Calculated properties

compound; symmetry; system; functional; remark; result
amorphous ternary oxide containing indium and gallium in a mole ratio of 1 to 5; -; "Ga atom (bonded to 4 O; to 5 O without the defect; 3.43 Å from the defect) at an O vacancy holding one H (charge -1; as H on metal; the missing O was bonded to 1 In and 2 Ga; nearest metals In at 1.8 Å, Ga at 2.0 Å, Ga at 2.2 Å, Ga at 3.3 Å and Ga at 3.5 Å)"; DFT-r2SCAN; "such values missed their lab check; a learned potential made the glass; metals trap two of the electrons, and in HSE06 such forms are almost never as stable as charge +1; the sign means little, as η is near 1"; "⁷¹Ga NMR quadrupolar coupling parameter C_Q 14.4 MHz; electric-field-gradient (EFG) asymmetry η 0.94"
O interstitial near the interfaces of a HfO₂/SiO₂/Si(001) gate stack; -; 0.9 Å into the amorphous HfO2 from interface 2, the first interface of SiO2 with HfO2, bonded to 1 Hf + 1 O + 1 Si at charge 0, bonded to 1 Hf + 2 Si at charge -2; DFT-HSE06; "one site in one model; the defect moves or rebonds away from this site; its depth differs with its charge"; "total spin moment in charge state -1 1 μB; O–Si bond length, the shortest bond of the O atom, in charge state -1 1.579 angstrom; intrinsic atomic orbital charge, O atom, q = -1 -0.80 e; maximum Hirshfeld spin moment on a single atom (O), charge state -1 0.73 μB"
borophosphosilicate glass (Si₂₈B₆P₄O₇₅, B:P:Si = 3:2:14); -; reaction Si-O + HBr → Si-Br + H-O of one molecule with one Si-O bond, scissile bond 1.62 Å, one site picked for a low-lying TS, Si reaction center bound to 4 O, departing O bound to 1 B and 1 Si at 123° from the scissile bond; r2SCAN on r2SCAN+rVV10 geometries; "not checked against measurements; the glass is a bond-switching model"; encounter complex energy relative to the infinitely separated molecule and glass 0.01 eV
Ru; P6₃/mmc, No. 194; randomly distributed substitutional Mn on Ru sites, 3.1 per 100 host sites, ferromagnetic initial configuration, static lattice, directionally averaged; LDA + Kubo-Greenwood on PBEsol geometries; "the extrapolation to zero broadening is over 20% unsure; may be somewhat high, as the method gives the perfect crystal a resistivity too; functionals differ widely on it"; "residual resistivity ρ_↑ of the spin channel parallel to the initial magnetic moments 1.6 μΩ·cm; spin-resolved residual resistivity for spin opposite to the starting magnetization 1.8 μΩ·cm"
Si₃N₄/GaN (polar faces); -; "N atom (bonded to 1 N at 1.61 Å and 3 Si at 1.74 to 1.99 Å; 1.6 Å from the defect's centre; 4.7 Å into the amorphous Si3N4 from the interface at the Ga face (0001) of GaN) at an N dangling bond (backed by two Si) (charge +1; 3.6 Å into the amorphous Si3N4 from the interface at the Ga face (0001) of GaN) in a stack"; PBEsol ΔSCF on HSE06 geometries; "atoms' shifts narrowly missed their lab check; one small model of the interface; includes this model's interface dipole"; "N 1s binding energy shift referenced to the average in the interior of defect-free GaN 2.64 eV; initial-state contribution to the N 1s core-level shift relative to the mean line position inside defect-free GaN 2.49 eV; total N 1s BE shift minus its initial-state part (ref. mean line inside defect-free GaN) 0.15 eV"
amorphous mixed oxide of indium, gallium and zinc in the atomic proportions 1:3:6; -; "H atom (neighbours Zn at 1.73 Å (which has 3 O), In at 1.88 Å (5 O); nearest O at 2.55 and 2.67 Å) at an O vacancy with one H 2.3 Å away (charge -1; as H on metal; the missing O was bonded to 1 Ga and 3 Zn; the metals nearest to the vacant site are Ga at 1.5 Å, Zn at 1.7 Å, Zn at 1.7 Å, Zn at 2.6 Å and In at 3.4 Å)"; LAK on r2SCAN geometries; "such values missed their lab check, which had only other elements; a learned potential made the glass; metals trap two of the electrons, and in HSE06 such forms are almost never as stable as charge +1"; "²H C_Q 0.065 MHz; electric-field-gradient (EFG) asymmetry η 0.09"
one Ir atom filling a single Si vacancy 0.7 Å beneath the Si/Ti-terminated (210) facet of TiSi; -; axes b < c < a; rev-vdW-DF2; this method missed its lab check on pure metals; "formation energy of substitutional Ir on the Si site (referenced to the elemental solids) 0.44 eV; energy change on moving the impurity to this site from an equivalent site 5.0 Å below the surface -0.32 eV"
Nb; Im-3m, No. 229; lattice vacancy paired with N in an interstitial position; r2SCAN + defect scattering theory; -; residual resistivity per atomic percent in the dilute limit 8.47 μΩ cm per at.%
wurtzite AlN; P63mc; Hf on Al's site next to a vacancy of N, net spin 1 μB at charge +1 and 2 μB at charge 0; HISS; such values missed their lab check; "PL band width W(0 K) for electron capture by the +1 state 0.52 eV; emission FWHM at 0 K for hole capture in charge state 0 0.53 eV"
amorphous ternary oxide containing indium and gallium in a mole ratio of 3 to 1; -; "O atom (bonded to 4 In; 3.58 Å from the defect) at an O vacancy holding two H (charge +2; as one H on metal and a hydroxyl; the missing O was bonded to 4 In; nearest metals In at 2.2 Å, In at 2.2 Å, In at 2.2 Å, In at 2.7 Å and In at 3.8 Å)"; LAK on r2SCAN geometries; "such values missed their lab check; a learned potential made the glass"; C_Q (e²qQ/h) of ¹⁷O -0.91 MHz
surface reaction Mo((CH₃)₃CN)2Cl₂(a) → Mo(CH₃C(CH₂)(CH₃)N)((CH₃)₃CN)Cl₂(a) + H(a) on Mo(110) with a preadsorbed Al density of 14.3 nm⁻²; -; cell cross-section 1.75 nm^2; harmonic transition-state theory on RPBE//rev-vdW-DF2; may be too fast, as any rise to the separated fragments isn't counted; log10 of the reaction probability per gas-surface collision at 300 °C -15.5
SiH2(NHtBu)2 adsorbed on W(110), with half a layer of O in threefold hollows (2×1); -; molecularly adsorbed at 0.59 per nm²; r2SCAN+rVV10; at best metastable, as a reacted form is lower in r2SCAN+rVV10; "Bader charge on the adsorbate (net, positive for electron loss) 0.17 e; adsorption-induced work function change -0.95 eV"
rearranged form of bare monoclinic ZrO2(001), after replacing 8.4 O per nm² by S; -; reaction O(surface) + 1/2 S2(g) → S(surface) + 1/2 O2(g), 1.07 nm² cell; rev-vdW-DF2//r2SCAN+rVV10; "not checked against measurements; a rebuilt layer, which a real surface needn't reach"; mean energy change of the reaction on going from zero to this coverage 1.88 eV
α-cristobalite SiO₂(101) with a single-silanol density of 4.9 nm⁻²; -; "reaction O-AlMe2* + H2 → O-AlHMe* + CH4 (co-reactant's ligand exchange; following O-H* + AlMe3 → O-AlMe2* + CH4; the grafted Al is bonded to one O and one OH of the surface), slab area 1.63 nm² per cell"; rev-vdW-DF2//r2SCAN+rVV10; "r2SCAN+rVV10 missed its lab check on barriers; includes a rearrangement after desorption"; maximum rise in energy from any state to a later one on the full reaction and desorption profile 1.69 eV
unsupported (001) nanosheet comprising 6 cationic layers of antipolar Pbca-ZrO₂; -; a × b × c = 10.1 × 5.3 × 5.1 Å for indexing, unterminated, 1 Ti_Zr in a 53 Å² surface cell, dopants in the sub-surface cation layer; r2SCAN+rVV10; "not checked against measurements; includes a lasting rearrangement of the host; the k-mesh can miss a band edge"; "ionisation energy at the face closer to the dopants 7.34 eV; VBM depth below the far-side vacuum level 6.63 eV; electron affinity Eea of the film face nearer the dopant atoms 4.22 eV; depth of the conduction band minimum below the vacuum level of the far face 3.51 eV; theoretical band gap (counting any surface states) 3.12 eV"
amorphous ternary oxide containing gallium and zinc in a mole ratio of 2 to 1; -; "Zn atom (bonded to 4 O; 3.39 Å from the defect) at an O vacancy holding one H (charge +1; as H on metal; the missing O was bonded to 2 Ga and 1 Zn; nearest metals Ga at 1.6 Å, Zn at 1.9 Å, Ga at 2.1 Å, Zn at 3.4 Å and Zn at 3.7 Å)"; DFT-r2SCAN; "such values missed their lab check; a learned potential made the glass"; "⁶⁷Zn quadrupole coupling C_Q (eQV_zz/h) 38.6 MHz; electric-field-gradient (EFG) asymmetry η 0.38"